Relaxed structures from a DFT study of Al(CH3)2Cl adsorbed on Al/Ir-terminated IrAl(110) precovered with 7.8 CH3 per nm²

They can include metastable forms and reference structures, such as a clean host or a free molecule. Learned potentials proposed many of the starting structures, and made any amorphous part.

A slab (Al33C10ClH30Ir32), relaxed in rev-vdW-DF2 with the first 32 atoms held:
106
Lattice="10.4141 0 0 -3.4714 9.8185 0 0 0 25" pbc="T T F"
Ir 0.868 1.227 6
Al 3.471 1.227 6
Ir 6.075 1.227 6
Al 8.678 1.227 6
Al 0 3.682 6
Ir 2.603 3.682 6
Al 5.207 3.682 6
Ir 7.81 3.682 6
Ir -0.868 6.136 6
Al 1.736 6.136 6
Ir 4.339 6.136 6
Al 6.943 6.136 6
Al -1.736 8.591 6
Ir 0.868 8.591 6
Al 3.471 8.591 6
Ir 6.075 8.591 6
Al 0 0 8.126
Ir 2.603 0 8.126
Al 5.207 0 8.126
Ir 7.81 0 8.126
Ir -0.868 2.455 8.126
Al 1.736 2.455 8.126
Ir 4.339 2.455 8.126
Al 6.943 2.455 8.126
Al -1.736 4.909 8.126
Ir 0.868 4.909 8.126
Al 3.471 4.909 8.126
Ir 6.075 4.909 8.126
Ir -2.603 7.364 8.126
Al 0 7.364 8.126
Ir 2.603 7.364 8.126
Al 5.207 7.364 8.126
Ir 0.885 1.215 10.207
Ir 6.058 1.24 10.207
Ir 2.594 3.689 10.213
Ir 7.831 3.669 10.205
Ir -0.885 6.147 10.207
Ir 4.354 6.126 10.207
Ir 0.884 8.578 10.202
Ir 6.058 8.603 10.208
Al 3.468 1.223 10.306
Al 8.681 1.229 10.304
Al 0.002 3.681 10.306
Al 5.21 3.688 10.306
Al 1.736 6.135 10.305
Al 6.939 6.134 10.303
Al -1.736 8.593 10.303
Al 3.471 8.591 10.302
Ir 2.579 0.006 12.389
Al 5.196 0.002 12.398
Ir 7.809 0.004 12.394
Al 10.404 0.007 12.411
Al 1.723 2.458 12.409
Ir 4.337 2.455 12.406
Al 6.939 2.466 12.402
Ir 9.527 2.47 12.391
Ir 0.866 4.912 12.401
Al 3.463 4.924 12.418
Ir 6.055 4.928 12.386
Al 8.668 4.915 12.411
Al -0.011 7.369 12.409
Ir 2.582 7.383 12.386
Al 5.193 7.37 12.417
Ir 7.805 7.362 12.394
C 7.421 0.285 14.51
C -0.421 2.147 14.493
C 6.63 4.548 14.455
C 0.476 5.195 14.521
C 3.026 7.074 14.488
C 7.419 7.62 14.518
C -0.389 9.429 14.471
C 4.131 2.59 14.569
H 9.951 1.099 14.822
H 7.49 1.329 14.846
H 0.551 2.552 14.811
H 6.623 3.49 14.762
H 7.605 4.957 14.762
H 2.971 6.03 14.821
H 3.998 7.467 14.819
H -0.464 8.376 14.781
H 2.982 9.704 14.845
H 0.6 9.787 14.795
H 3.158 2.198 14.89
H 4.249 3.634 14.888
H -0.482 4.776 14.857
H 0.52 6.242 14.85
H 6.456 7.208 14.853
H -2.941 8.665 14.857
H 4.935 1.974 15.002
H -2.205 7.066 15.046
H 2.25 7.628 15.04
H 4.73 9.542 15.045
H 2.33 0.164 15.051
H 9.219 2.692 15.055
H 1.273 4.659 15.058
H 5.87 5.063 15.062
H 1.601 2.208 17.014
H 6.677 2.807 17.133
H 6.057 1.138 17.267
Al 4.099 2.832 17.296
Cl 3.865 4.973 17.339
H 2.568 0.751 17.372
C 2.452 1.822 17.597
C 5.913 2.174 17.612
H 2.166 1.903 18.66
H 6.123 2.185 18.695

A slab (Al33C10ClH30Ir32), relaxed in rev-vdW-DF2 with the first 32 atoms held:
106
Lattice="10.4141 0 0 -3.4714 9.8185 0 0 0 25" pbc="T T F"
Ir 0.868 1.227 6
Al 3.471 1.227 6
Ir 6.075 1.227 6
Al 8.678 1.227 6
Al 0 3.682 6
Ir 2.603 3.682 6
Al 5.207 3.682 6
Ir 7.81 3.682 6
Ir -0.868 6.136 6
Al 1.736 6.136 6
Ir 4.339 6.136 6
Al 6.943 6.136 6
Al -1.736 8.591 6
Ir 0.868 8.591 6
Al 3.471 8.591 6
Ir 6.075 8.591 6
Al 0 0 8.126
Ir 2.603 0 8.126
Al 5.207 0 8.126
Ir 7.81 0 8.126
Ir -0.868 2.455 8.126
Al 1.736 2.455 8.126
Ir 4.339 2.455 8.126
Al 6.943 2.455 8.126
Al -1.736 4.909 8.126
Ir 0.868 4.909 8.126
Al 3.471 4.909 8.126
Ir 6.075 4.909 8.126
Ir -2.603 7.364 8.126
Al 0 7.364 8.126
Ir 2.603 7.364 8.126
Al 5.207 7.364 8.126
Ir 0.889 1.215 10.216
Ir 6.042 1.255 10.193
Ir 2.598 3.673 10.198
Ir 7.792 3.695 10.208
Ir -0.883 6.12 10.245
Ir 4.333 6.147 10.183
Ir 0.891 8.569 10.19
Ir 6.094 8.601 10.243
Al 3.447 1.231 10.3
Al 8.685 1.249 10.283
Al 0.012 3.643 10.332
Al 5.188 3.686 10.281
Al 1.74 6.117 10.29
Al 6.946 6.148 10.302
Al -1.728 8.576 10.304
Al 3.477 8.61 10.264
Ir 7.811 0.009 12.3
Ir 6.042 4.896 12.345
Al 5.189 7.359 12.335
Al 0.039 0.037 12.416
Al 5.225 0.012 12.376
Ir 9.528 2.42 12.411
Ir 4.321 2.454 12.385
Al 6.952 2.48 12.433
Ir 0.927 4.892 12.394
Al 3.461 4.89 12.373
Al 8.693 4.852 12.425
Al 0.058 7.355 12.36
Ir 2.645 7.393 12.355
Ir -0.841 9.793 12.351
Ir 7.808 7.341 12.471
Al 1.687 2.385 12.94
C 6.974 0.542 14.231
C 7.077 8.437 14.24
H -1.626 5.152 14.318
C -2.001 6.202 14.251
H 6.692 9.484 14.304
C 5.415 5.278 14.381
C -0.214 9.226 14.363
H 5.971 0.194 14.534
C 4.45 2.468 14.535
C 0.907 5.14 14.529
C 2.933 7.392 14.498
H 7.001 1.593 14.575
H -0.241 8.154 14.623
H 4.398 4.973 14.663
H 5.505 6.316 14.724
H 6.253 7.894 14.725
H 0.783 9.546 14.69
H 0.773 6.182 14.84
H -1.227 6.744 14.807
H 3.842 7.917 14.811
H 7.674 0.005 14.874
H 5.452 2.738 14.885
H 7.513 6.164 14.865
H 2.977 6.383 14.909
H -2.488 8.446 14.931
H 4.175 1.507 14.97
H 3.762 3.207 14.957
H 0.119 4.54 14.981
H 6.09 4.665 14.992
H 1.854 4.798 14.961
H 2.083 7.899 14.974
H -0.933 9.736 15.017
Al 9.524 2.189 15.082
Cl 1.445 2.175 15.324
H 7.583 3.476 16.212
H -1.507 4.658 16.221
H 5.823 9.419 16.156
C 8.682 3.587 16.26
C 9.226 0.671 16.382
H 8.251 0.836 16.87
H 9.997 0.873 17.149
H 8.976 3.243 17.267

A slab (Al33C10ClH30Ir32), relaxed in rev-vdW-DF2 with the first 32 atoms held:
106
Lattice="10.4141 0 0 -3.4714 9.8185 0 0 0 25" pbc="T T F"
Ir 0.868 1.227 6
Al 3.471 1.227 6
Ir 6.075 1.227 6
Al 8.678 1.227 6
Al 0 3.682 6
Ir 2.603 3.682 6
Al 5.207 3.682 6
Ir 7.81 3.682 6
Ir -0.868 6.136 6
Al 1.736 6.136 6
Ir 4.339 6.136 6
Al 6.943 6.136 6
Al -1.736 8.591 6
Ir 0.868 8.591 6
Al 3.471 8.591 6
Ir 6.075 8.591 6
Al 0 0 8.126
Ir 2.603 0 8.126
Al 5.207 0 8.126
Ir 7.81 0 8.126
Ir -0.868 2.455 8.126
Al 1.736 2.455 8.126
Ir 4.339 2.455 8.126
Al 6.943 2.455 8.126
Al -1.736 4.909 8.126
Ir 0.868 4.909 8.126
Al 3.471 4.909 8.126
Ir 6.075 4.909 8.126
Ir -2.603 7.364 8.126
Al 0 7.364 8.126
Ir 2.603 7.364 8.126
Al 5.207 7.364 8.126
Ir 0.865 1.227 10.209
Ir 6.07 1.231 10.214
Ir 2.606 3.68 10.206
Ir 7.82 3.674 10.206
Ir -0.866 6.135 10.209
Ir 4.339 6.14 10.209
Ir 0.879 8.585 10.206
Ir 6.09 8.581 10.207
Al 3.467 1.223 10.297
Al 8.674 1.219 10.3
Al 0.001 3.686 10.304
Al 5.21 3.688 10.297
Al 1.733 6.134 10.304
Al 6.941 6.13 10.301
Al -1.73 8.595 10.301
Al 3.478 8.598 10.3
Ir 2.58 0.022 12.377
Al 5.195 0.026 12.421
Ir 7.785 0.018 12.373
Al 10.4 0.017 12.422
Al 1.698 2.456 12.398
Ir 4.309 2.476 12.391
Al 6.914 2.457 12.42
Ir 9.513 2.466 12.401
Ir 0.844 4.926 12.397
Al 3.458 4.945 12.398
Ir 6.046 4.924 12.377
Al 8.666 4.928 12.409
Al -0.022 7.369 12.409
Ir 2.582 7.392 12.401
Al 5.186 7.371 12.421
Ir 7.79 7.378 12.399
C 6.615 4.493 14.426
C -0.295 9.448 14.426
C 4.979 9.366 14.392
C 4.046 2.663 14.541
C 1.329 4.583 14.482
C 9.332 2.553 14.555
C 7.691 7.449 14.558
C 2.44 7.532 14.555
H 4.153 0.026 14.744
H 6.567 3.44 14.744
H 7.597 4.87 14.748
H 4.95 8.307 14.695
H -0.321 8.396 14.747
H 5.968 9.746 14.695
H 1.275 3.535 14.804
H 2.299 4.983 14.805
H 4.886 2.072 14.943
H 8.399 2.11 14.918
H 3.091 2.235 14.868
H -1.017 3.58 14.931
H 4.127 3.706 14.869
H 6.755 7.023 14.934
H 1.494 7.128 14.931
H -2.633 8.473 14.934
H 2.546 8.559 14.919
H 7.712 0.07 15.015
H 2.413 0.155 15.016
H -0.253 1.985 15.004
H 5.864 5.037 15.016
H 0.556 5.129 15.045
H -1.896 6.864 14.99
H 3.252 6.939 15.003
Cl 6.119 1.154 17.069
H 1.813 2.033 17.126
H 3.958 4.98 17.138
Al 4.367 2.427 17.174
H 2.666 0.472 17.286
H 5.706 4.644 17.295
C 2.678 1.529 17.588
C 4.703 4.308 17.596
H 2.512 1.557 18.678
H 4.625 4.452 18.687

A slab (Al33C10ClH30Ir32), relaxed in rev-vdW-DF2 with the first 32 atoms held:
106
Lattice="10.4141 0 0 -3.4714 9.8185 0 0 0 25" pbc="T T F"
Ir 0.868 1.227 6
Al 3.471 1.227 6
Ir 6.075 1.227 6
Al 8.678 1.227 6
Al 0 3.682 6
Ir 2.603 3.682 6
Al 5.207 3.682 6
Ir 7.81 3.682 6
Ir -0.868 6.136 6
Al 1.736 6.136 6
Ir 4.339 6.136 6
Al 6.943 6.136 6
Al -1.736 8.591 6
Ir 0.868 8.591 6
Al 3.471 8.591 6
Ir 6.075 8.591 6
Al 0 0 8.126
Ir 2.603 0 8.126
Al 5.207 0 8.126
Ir 7.81 0 8.126
Ir -0.868 2.455 8.126
Al 1.736 2.455 8.126
Ir 4.339 2.455 8.126
Al 6.943 2.455 8.126
Al -1.736 4.909 8.126
Ir 0.868 4.909 8.126
Al 3.471 4.909 8.126
Ir 6.075 4.909 8.126
Ir -2.603 7.364 8.126
Al 0 7.364 8.126
Ir 2.603 7.364 8.126
Al 5.207 7.364 8.126
Ir 0.889 1.215 10.216
Ir 6.042 1.255 10.192
Ir 2.598 3.673 10.198
Ir 7.792 3.695 10.209
Ir -0.883 6.12 10.245
Ir 4.333 6.147 10.184
Ir 0.891 8.569 10.189
Ir 6.093 8.602 10.243
Al 3.448 1.231 10.3
Al 8.685 1.249 10.283
Al 0.012 3.643 10.332
Al 5.187 3.686 10.282
Al 1.74 6.117 10.29
Al 6.946 6.149 10.303
Al -1.728 8.576 10.304
Al 3.477 8.61 10.264
Ir 7.811 0.011 12.302
Ir 6.041 4.897 12.345
Al 5.188 7.359 12.335
Ir -0.841 9.794 12.349
Al 0.04 0.037 12.414
Al 5.224 0.011 12.375
Ir 9.527 2.42 12.412
Ir 4.322 2.453 12.385
Al 6.951 2.481 12.432
Ir 0.927 4.894 12.394
Al 3.461 4.89 12.373
Al 8.693 4.852 12.428
Al 0.057 7.356 12.36
Ir 2.644 7.394 12.355
Ir 7.808 7.342 12.472
Al 1.686 2.387 12.941
C 6.985 0.542 14.238
C 7.078 8.437 14.24
H -1.629 5.151 14.321
C -2.002 6.202 14.254
H 6.686 9.482 14.301
C 5.414 5.278 14.382
C -0.209 9.226 14.36
H 5.984 0.191 14.541
C 4.456 2.465 14.534
C 0.907 5.143 14.528
C 2.936 7.392 14.497
H 7.012 1.593 14.58
H -0.243 8.155 14.621
H 4.397 4.971 14.663
H 5.503 6.317 14.724
H 6.258 7.89 14.727
H 0.791 9.541 14.684
H 0.773 6.184 14.839
H -1.229 6.743 14.81
H 3.846 7.916 14.809
H 7.689 0.006 14.878
H 5.457 2.738 14.883
H 7.511 6.164 14.866
H 2.98 6.383 14.909
H -2.485 8.454 14.928
H 4.184 1.503 14.969
H 3.766 3.202 14.957
H 0.119 4.543 14.98
H 6.091 4.666 14.991
H 1.855 4.801 14.96
H 2.087 7.901 14.974
H -0.924 9.743 15.014
Al 9.525 2.185 15.084
Cl 1.445 2.178 15.322
H 7.573 3.498 16.18
H -1.496 4.653 16.224
H 5.848 9.417 16.17
C 8.673 3.586 16.252
C 9.237 0.669 16.39
H 8.259 0.825 16.877
H 10.004 0.884 17.159
H 8.939 3.232 17.263

A slab (Al33C10ClH30Ir32), relaxed in rev-vdW-DF2 with the first 32 atoms held:
106
Lattice="10.4141 0 0 -3.4714 9.8185 0 0 0 25" pbc="T T F"
Ir 0.868 1.227 6
Al 3.471 1.227 6
Ir 6.075 1.227 6
Al 8.678 1.227 6
Al 0 3.682 6
Ir 2.603 3.682 6
Al 5.207 3.682 6
Ir 7.81 3.682 6
Ir -0.868 6.136 6
Al 1.736 6.136 6
Ir 4.339 6.136 6
Al 6.943 6.136 6
Al -1.736 8.591 6
Ir 0.868 8.591 6
Al 3.471 8.591 6
Ir 6.075 8.591 6
Al 0 0 8.126
Ir 2.603 0 8.126
Al 5.207 0 8.126
Ir 7.81 0 8.126
Ir -0.868 2.455 8.126
Al 1.736 2.455 8.126
Ir 4.339 2.455 8.126
Al 6.943 2.455 8.126
Al -1.736 4.909 8.126
Ir 0.868 4.909 8.126
Al 3.471 4.909 8.126
Ir 6.075 4.909 8.126
Ir -2.603 7.364 8.126
Al 0 7.364 8.126
Ir 2.603 7.364 8.126
Al 5.207 7.364 8.126
Ir 0.852 1.238 10.207
Ir 6.092 1.215 10.205
Ir 2.621 3.67 10.205
Ir 7.795 3.693 10.206
Ir -0.851 6.124 10.206
Ir 4.322 6.15 10.21
Ir 0.853 8.601 10.21
Ir 6.093 8.578 10.207
Al 3.471 1.229 10.305
Al 8.677 1.225 10.303
Al 0.001 3.683 10.303
Al 5.206 3.681 10.303
Al 1.734 6.135 10.305
Al 6.944 6.138 10.305
Al -1.737 8.59 10.306
Al 3.473 8.593 10.305
Ir 2.603 0.001 12.402
Al 5.2 0.013 12.402
Ir 7.793 0.015 12.387
Al 10.405 0.003 12.411
Ir -0.868 2.455 12.397
Al 1.729 2.461 12.408
Ir 4.321 2.471 12.389
Al 6.934 2.459 12.411
Ir 0.849 4.92 12.387
Al 3.465 4.913 12.409
Ir 6.076 4.907 12.392
Al 8.671 4.915 12.412
Al -0.013 7.366 12.402
Ir 2.603 7.363 12.403
Al 5.201 7.369 12.415
Ir 7.791 7.375 12.395
C 2.234 0.263 14.526
C 4.795 2.138 14.485
C 9.17 2.72 14.521
C 1.349 4.555 14.473
C 5.685 5.181 14.51
C -2.161 7.042 14.497
C 2.264 7.597 14.548
C 4.839 9.48 14.472
H 9.29 0.052 14.789
H 4.744 1.088 14.803
H 5.769 2.532 14.81
H 1.294 3.503 14.791
H 4.72 4.78 14.848
H 2.327 4.939 14.799
H 8.208 5.992 14.819
H -1.188 7.443 14.818
H 4.792 8.434 14.805
H 2.302 1.306 14.863
H 8.204 2.319 14.856
H -1.179 3.764 14.858
H 5.748 6.221 14.852
H 1.283 7.215 14.861
H 2.371 8.646 14.857
H -2.201 9.677 14.865
H 7.554 0.217 15.045
H -0.459 2.158 15.048
H 6.469 4.619 15.04
H 0.583 5.098 15.044
H 3.055 6.993 15.023
H 4.025 2.684 15.052
H 7.478 7.583 15.06
H -0.449 9.519 15.05
H 6.391 0.425 17.043
H 4.624 0.172 17.089
H 0.014 6.673 17.161
Al 2.369 7.723 17.348
H 1.243 5.393 17.365
Cl 4.39 7.012 17.517
C 2.115 9.655 17.508
C 0.957 6.411 17.668
H 5.576 0.104 18.579
H 0.736 6.378 18.749
